Computed values

Calculations on the (001) facet of Ti8O15 (C2/m) with r2SCAN yield a surface energy γ of 0.64 J m-2.